First-principles data

a shorted capacitor of monoclinic (P21/c) HfO2 (001) between O-ended RuO2(100) electrodes (8 cation planes thick, clamped to the polar phase's lattice, twofold axis a along the polar phase's long axis, rutile RuO2 strained to fit the film, single domain, at the wider of its two interfaces) was studied in r2SCAN+rVV10 (remark: not checked against measurements; an electrode reconstructed; an interface reacted; the film reconstructed here), where its interfacial Hf–Ru contact density (Hf in the film, Ru in the electrode) equals 14.0 per nm², its smallest interatomic separation between film-side Hf and electrode-side Ru equals 2.78 Å and its mean interfacial bond length between film Hf and electrode Ru equals 3.34 Å.